Simulation summary

With DFT (r2SCAN), we obtain for the (110) face of Zn3AuPt2 [P4/mmm] (4.0 Å thick film) a work function of 4.79 eV.

With r2SCAN+D3(BJ)-ATM, we obtain for Ge substituting for In (site 2 of 3) in In3ZnAsSe4 [P1] (1/12 substitution) (remark: doubtful: it includes the strain energy of another functional's geometry) a substitution energy of 1.83 eV.

Calculations on the (100) face of InCu2Pd8 [C2/m] (13.2 Å thick film) with hybrid DFT (HSE06) yield a work function of 4.76 eV.

With r2SCAN+SOC, we obtain for the (110) face of CuAu5 [P4/mmm] (8.1 Å thick film) a work function of 5.03 eV.

Calculations on Hg3TeSe2 [Cmc2_1] with DFT (PBEsol) yield a shear modulus (Hill average) of 13.65 GPa, a Young's modulus (Hill average) of 37.37 GPa, a highest zone-centre vibration of the computed cell of 174.1 cm⁻¹, a Poisson's ratio (Hill average) of 0.369, a longitudinal speed of sound in a polycrystal of 2.871 km/s and a transverse speed of sound in a polycrystal of 1.309 km/s.

Calculations on AlRuVTa [F-43m] with DFT (r2SCAN) yield a formation energy of -0.56 eV/atom.

Calculations on Bi substituting for Sn in Rh3Sn [I4/mmm] (1 in 8) with DFT (LDA) yield a density of states within about 0.4 eV of the Fermi level of 1.122 states/eV per atom.

With MACE-MPA-0+D3(BJ) (machine-learned potential), we obtain for a neutral vacant Se site (site 4 of 6) in ZnCd5Se6 [P1] (supercell size: 24 atoms, reference: pure elements) a formation energy of 2.77 eV.